Computed values

r²SCAN gives Mg$_{8}$Ni$_{12}$Ge$_{4}$C (R3m, #160) (ISPIN = 1) a calculated band gap of 0.00 eV.

r²SCAN gives the (101) face of Ca$_{2}$TaO$_{4}$ (Pbca, #61) (remark: perhaps lowered by a distortion) a surface energy of 0.82 J/m2.